First-principles data

1. InTaO4 (space group Cmcm), -1.6% biaxial strain in the (001) plane: DFT-r2SCAN hole mass (harmonic mean over directions) 1.450 m_e, energy relative to the unstrained cell 3.978 meV/atom, mean in-plane stress, positive in tension -2.678 GPa
2. Mg4Ge3Se5Te2 (space group R3m), (0001) plane strained biaxially by -3%: DFT-PBEsol hole mass (harmonic mean over directions) 0.426 m_e, energy relative to the unstrained cell 15.13 meV/atom, mean in-plane stress, positive in tension -3.713 GPa
3. GaZnF5 (space group Immm), +1.5% [100] uniaxial strain: DFT-r2SCAN hole mass (harmonic mean over directions) 1.791 m_e, uniaxial stress, positive in tension 3.123 GPa
4. C7H3ClN2O2 (space group P-1), (001) plane strained biaxially by +1.5%: rVV10 (remark: doubtful) hole mass (harmonic mean over directions) 3.831 m_e
5. LuBaO6I (space group P312): DFT-PBEsol (remark: doubtful) hole mass (harmonic mean over directions) 4.774 m_e
6. Y4H11F (space group Cm): r²SCAN-L (remark: doubtful) hole mass (harmonic mean over directions) 0.248 m_e
7. BiSr2AsO2Te3 (space group Cm): r²SCAN+rVV10 hole mass (harmonic mean over directions) 0.246 m_e
8. BaP2O4H4 (space group Ccce), uniaxial strain ∥ [001]: +1%, transverse dimensions constant: r²SCAN+D4 hole mass (harmonic mean over directions) 1.530 m_e
9. Cs4Li3AgTi2Te8 (space group C2), +2% biaxial strain in the (001) plane, other dimensions held: DFT-r2SCAN hole mass (harmonic mean over directions) 0.944 m_e, energy relative to the unstrained cell 3.044 meV/atom, mean in-plane stress, positive in tension 0.677 GPa
10. CuNCO (space group P21/m), -1.5% biaxial strain in the (001) plane: r²SCAN+D3(BJ) (remark: doubtful) hole mass (harmonic mean over directions) 1.522 m_e
11. C2H6Hg (space group P21/c): HLE17 (remark: doubtful) hole mass (harmonic mean over directions) 3.265 m_e
12. C6HF5O (space group Cc): r²SCAN+D3(BJ) (remark: doubtful) hole mass (harmonic mean over directions) 6.719 m_e